{"formula": "Re0.25Co0.75", "sg": "P63/mmc", "case": "random mixed crystal", "xc": "r2SCAN", "average volume per atom [A^3/atom]": 11.7}
{"formula": "LiSi2N3", "sg": "Cmc21", "case": "interstitial Si", "xc": "HSE06", "transition level ε(−/2−) measured from the VBM [eV]": 4.07, "transition level ε(−/2−) measured down from the CBM [eV]": 2.44, "transition level ε(2−/3−) measured from the VBM [eV]": 5.62, "transition level ε(2−/3−) measured down from the CBM [eV]": 0.89}
{"formula": "perovskite-type SmRh3B", "case": "(110) facet, terminated by SmRhB over 2 Rh", "xc": "r2SCAN", "vacuum work function [eV]": 3.19}
{"formula": "CuAu-ordered InGaP2", "sg": "P-4m2", "case": "(100) facet, terminated by GaP over InP, from the bulk band edges", "xc": "r2SCAN", "electron affinity χ [eV]": 4.15}